Simulation summary

According to DFT (PBEsol), Li2ThPbSe4 [P2/m] has a formation energy per atom of -1.23 eV atom⁻¹.
At the DFT (PBEsol) level, W3Ti [Pm-3n] shows a formation energy per atom of 0.08 eV atom⁻¹.
According to DFT (r2SCAN), Cu3Ni [No. 166] has a unit-cell edge length a of 7.966 Å, a c of 2.439 Å, a mass density of 9.267 g/cm³ and an average nearest-neighbor distance of 2.439 Å.
At the Stillinger-Weber (force field) level, ordered Cd0.2Zn0.8Se0.4Te0.6 [No. 160] (uniaxially strained by +2% along [1-100], zero transverse strain) (remark: without LO-TO splitting) shows a highest optical phonon frequency at Γ of 306 cm^-1.
At the HSE06+D3(BJ) level, AuF2 [No. 64] (under uniaxial strain of +2% in the [001] direction) shows an average volume per atom of 16.2 Å3/atom.
At the DFT (PBEsol) level, ordered Zn0.5Cd0.5CN2 [No. 166] (1/1 superlattice) (remark: doubtful) shows a directionally averaged hole effective mass (harmonic mean) of 0.674 m₀.
At the HISS+SOC level, Nb5Ta2Ti [No. 139] shows a near-Fermi-level density of states (DOS, window half-width ≈ 0.2 eV) of 1.159 states/eV per atom.
According to hybrid DFT (HSE06), Ag2CaMg2 [No. 139] (under biaxial strain of +2% in the (100) plane, other dimensions fixed) has a computed VBM–CBM gap of 0.00 eV.
At the HSE03 level, Cl2F2KMn [No. 123] shows a near-Fermi-level density of states (DOS, window half-width ≈ 0.2 eV) of 0.113 states/eV per atom, a spin polarisation of the electronic states near the Fermi level of 100 % and a largest atomic spin magnetic moment of 3.751 μB.
According to r2SCAN+rVV10, Ag2GeNiS4 [No. 82] has a largest atomic spin magnetic moment of 1.238 μB.
According to rVV10, MoS4Zr [No. 6] ((001) plane strained biaxially by +3%) (remark: without LO-TO splitting) has a highest optical phonon frequency at Γ of 359 cm^-1.
According to MACE-MPA-0 (machine-learned potential), ordered Cs0.5Rb0.5KAuSb [No. 6] has a Voigt–Reuss–Hill shear modulus of 7.06 GPa, a Young's modulus E in the Hill approximation of 18.70 GPa, a frequency of the highest optical mode at Γ in the computed cell of 171.6 cm^-1, a mixing energy relative to RbKAuSb and CsKAuSb in the Ama2 structure of 1.093 meV/atom, a Poisson's ratio (Voigt–Reuss–Hill average) of 0.324 and an aggregate compressional wave velocity VP of 2.308 km s⁻¹.
At the SCAN level, C2ScY3 [No. 166] (remark: doubtful: it includes the strain energy of another functional's geometry) shows a formation energy per atom of -0.48 eV atom⁻¹.
At the DFT (r2SCAN) level, ordered Ga0.4Al0.6P0.8As0.2 [No. 44] (under 8 GPa) (remark: without LO-TO splitting) shows a highest optical phonon frequency at Γ of 506 cm^-1.
According to hybrid DFT (HSE06), AlAsGa2Sb2 [No. 44] has a computed smallest direct gap of 1.276 eV and a directionally averaged hole effective mass (harmonic mean) of 0.145 m₀.
At the DFT (r2SCAN) level, Cu2PbS4Zn [No. 82] shows an average volume per atom of 20.6 Å3/atom.